rev-vdW-DF2 gives Ba5SeS3Te (Cm, no. 8) (remark: doubtful: it includes the strain energy of another functional's geometry) an energy of formation of -2.1 eV per atom. r2SCAN gives cubic Ca2Si (+4.5% strain applied along the [001] axis) an energy relative to the unstrained cell of 15.73 meV/atom and a uniaxial stress, positive in tension of 3.673 GPa. MS2 predicts that Sn7C (Pmm2, no. 25) (+1.5% strain along the [001] axis, no transverse cell relaxation) has a density of states within about 0.2 eV of the Fermi level of 0.192 states/eV per atom. r2SCAN predicts that Ge4S3Te (R3m, no. 160) has a volume of 25 Å³ per atom.